AuF (I4/mmm) by LDA -> mean atomic volume 14 Å3/atom